[WC] Y₂AgC (R-3m): density of states within about 0.2 eV of the Fermi energy = 0.913 states/eV per atom, average electron speed at the Fermi level = 2.890 10⁵ m/s
[r²SCAN] CdSb₂ (P-3m1): density of states within about 0.2 eV of the Fermi energy = 0.399 states/eV per atom, average electron speed at the Fermi level = 8.626 10⁵ m/s, directionally averaged bare plasma frequency = 6.168 eV, ab-plane unscreened plasma frequency = 6.175 eV, ωp ∥ c = 6.153 eV, orientationally averaged ρλ figure of merit = 13.66 10⁻¹⁶ Ω m²
[r²SCAN] Mg₆InAl (Amm2) (remark: doubtful): density of states within about 0.2 eV of the Fermi energy = 0.453 states/eV per atom
[GGA-PBEsol] TiVAl₂ (I4/mmm): density of states within about 0.2 eV of the Fermi energy = 0.698 states/eV per atom, average electron speed at the Fermi level = 3.399 10⁵ m/s, G_VRH = 66.12 GPa, Hill-averaged Young's modulus = 170.7 GPa, C11 = 168.7 GPa, C12 = 135.9 GPa
[HSE] Nb₃CN₂ (Amm2): density of states within about 0.2 eV of the Fermi energy = 0.174 states/eV per atom, G_VRH = 175.7 GPa, Hill-averaged Young's modulus = 441.2 GPa, ν_VRH = 0.256, polycrystalline longitudinal sound velocity = 8.354 km/s, vt (polycrystal) = 4.787 km/s
[LDA] CaAg₂Ge₂ (I4/mmm), +1% strain applied along the [110] axis: density of states within about 0.2 eV of the Fermi energy = 0.299 states/eV per atom
[r²SCAN] TiHfNi (Fmmm), on the lattice of TiTaNi: density of states within about 0.2 eV of the Fermi energy = 0.937 states/eV per atom, directionally averaged bare plasma frequency = 2.541 eV, orientationally averaged ρλ figure of merit = 19.01 10⁻¹⁶ Ω m²
[SOGGA] TiNbMoSi5 (P4/mmm): density of states within about 0.2 eV of the Fermi energy = 0.744 states/eV per atom
[r2SCAN+SOC] CuBiOTe (P4/nmm), +1.5% uniaxial strain along [100], other dimensions held: density of states within about 0.2 eV of the Fermi energy = 0.114 states/eV per atom
[HSE] ZrSiSb₂ (Amm2) (remark: doubtful): density of states within about 0.2 eV of the Fermi energy = 0.088 states/eV per atom
[LDA] Zn₂Cu (P4/nmm), (001) plane strained biaxially by -2.4%: density of states within about 0.2 eV of the Fermi energy = 0.218 states/eV per atom
[optB88-vdW] Nb₃Ru₄Al (I4/mmm): density of states within about 0.2 eV of the Fermi energy = 0.791 states/eV per atom
[GGA-PBEsol] ZrSn₂ (Fddd): density of states within about 0.2 eV of the Fermi energy = 0.356 states/eV per atom, directionally averaged bare plasma frequency = 4.574 eV, orientationally averaged ρλ figure of merit = 17.75 10⁻¹⁶ Ω m²
[GGA-PBEsol] Sc₂NO (R-3m): density of states within about 0.2 eV of the Fermi energy = 0.267 states/eV per atom, average electron speed at the Fermi level = 6.780 10⁵ m/s, G_VRH = 144.4 GPa, Hill-averaged Young's modulus = 349.3 GPa, C11 = 398.7 GPa, C12 = 100.7 GPa
[mBEEF] LaZr₅Al₄ (P4/mmm): density of states within about 0.2 eV of the Fermi energy = 0.722 states/eV per atom
[r²SCAN] V₃MoSi₂ (Fmm2), in the unit cell of Ta₃MoSi₂: density of states within about 0.2 eV of the Fermi energy = 1.071 states/eV per atom, directionally averaged bare plasma frequency = 2.886 eV, orientationally averaged ρλ figure of merit = 13.38 10⁻¹⁶ Ω m²
[GGA-PBEsol] RuRh5 (Cmmm): density of states within about 0.2 eV of the Fermi energy = 1.106 states/eV per atom, G_VRH = 185.6 GPa, Hill-averaged Young's modulus = 462.6 GPa, ν_VRH = 0.246, polycrystalline longitudinal sound velocity = 6.601 km/s, vt (polycrystal) = 3.831 km/s
[HSE] In3NAsSb (P3m1), +1% uniaxial strain along [1-100], other dimensions held: density of states within about 0.2 eV of the Fermi energy = 0.142 states/eV per atom
[GGA-PBEsol] MgLaCu₂ (Fm-3m): density of states within about 0.2 eV of the Fermi energy = 0.805 states/eV per atom, average electron speed at the Fermi level = 4.074 10⁵ m/s
[LDA] NbGa (Cmcm) (remark: doubtful: the average over energy may be far from the value at the Fermi level itself, and can even change the other way): density of states within about 0.2 eV of the Fermi energy = 0.261 states/eV per atom
[r²SCAN] B2 NiMn, -0.8% strain applied along the [110] axis: density of states within about 0.2 eV of the Fermi energy = 0.525 states/eV per atom, average electron speed at the Fermi level = 4.186 10⁵ m/s, degree of spin polarisation around EF = -38.84 %, largest local magnetic moment (spin contribution) = 3.870 μB, strain energy = 0.534 meV/atom, applied uniaxial stress (σ > 0 for tension) = -1.257 GPa
[r²SCAN] Ti5Cu (Cmmm), on the lattice of V5Cu: density of states within about 0.2 eV of the Fermi energy = 1.432 states/eV per atom
[GGA-PBEsol] LaYCuZn (F-43m): density of states within about 0.2 eV of the Fermi energy = 0.997 states/eV per atom, average electron speed at the Fermi level = 3.177 10⁵ m/s
[rVV10] silicon monosulfide (SiS) (Cmc2₁), (010) plane strained biaxially by +3%: density of states within about 0.2 eV of the Fermi energy = 0.041 states/eV per atom, strain energy = 14.04 meV/atom, ⟨σ∥⟩ (tension positive) = 3.200 GPa
[LDA] FeIn (P4/mmm): density of states within about 0.2 eV of the Fermi energy = 1.423 states/eV per atom, average electron speed at the Fermi level = 2.811 10⁵ m/s, degree of spin polarisation around EF = -63.27 %, largest local magnetic moment (spin contribution) = 1.891 μB
[OFR2] CoRh (Amm2): density of states within about 0.2 eV of the Fermi energy = 1.306 states/eV per atom, degree of spin polarisation around EF = 7.57 %, largest local magnetic moment (spin contribution) = 1.831 μB
[WC] HgNi (Pm-3m): density of states within about 0.2 eV of the Fermi energy = 0.629 states/eV per atom, average electron speed at the Fermi level = 5.317 10⁵ m/s
[GGA-PBEsol] TaNbRu₄Co₂ (I4/mmm): density of states within about 0.2 eV of the Fermi energy = 1.082 states/eV per atom, G_VRH = 136.0 GPa, Hill-averaged Young's modulus = 352.6 GPa, C11 = 499.5 GPa, C12 = 123.8 GPa, C13 = 238.5 GPa
[SCAN] Ta₂Ir (I4/mcm): density of states within about 0.2 eV of the Fermi energy = 0.882 states/eV per atom
[vdW-DF2] SrHfCoAs2 (I-4m2): density of states within about 0.2 eV of the Fermi energy = 0.451 states/eV per atom, degree of spin polarisation around EF = -89.36 %, largest local magnetic moment (spin contribution) = 1.174 μB
[WC] Ni2GeSb (P-6m2) (remark: doubtful): density of states within about 0.2 eV of the Fermi energy = 0.515 states/eV per atom
[r2SCAN+rVV10] FeNiP (P-62m): density of states within about 0.2 eV of the Fermi energy = 0.623 states/eV per atom, degree of spin polarisation around EF = -39.10 %, largest local magnetic moment (spin contribution) = 2.324 μB